La4Zn2In (space group R-3m, #166) by HSE06 hybrid DFT => calculated band gap 0.00 eV
KSrSb(10-10) surface (space group P63/mmc, #194), 5.0 Å thin film by HSE06 hybrid DFT => calculated band gap 0.00 eV
CoPtNiAl(11-20) surface (space group R3m, #160), 5.4 Å thin film by GGA-PBEsol => calculated band gap 0.00 eV
Ca2Ir2In(100) surface (space group P4/mbm, #127), 6.9 Å thin film by HSE12s => calculated band gap 0.00 eV
MnTiF6 (space group Fm-3m), (001) surface, 11.9 Å film by GGA-PBEsol => calculated band gap 1.08 eV
Sc3VRu4 (space group P4/mmm), (110) surface, 10.9 Å film by HSE06 hybrid DFT => calculated band gap 0.00 eV
MgZnSe2(100) surface (space group Pmn21, #31), 10.2 Å thin film by HSEsol => calculated band gap 3.16 eV
MnCo2PdNi4 (space group Pmmm, #47) by PBEsol+DMFT => calculated band gap 0.00 eV